Calculated properties

formula	symmetry	theory	ρ [g/cc]	expt.
ε-FeO(OH)	Pmn21	r²SCAN+U+rVV10	4.48	FeO(OH) (goethite, Pnma): density = 4.3 g/cm³ (specific gravity)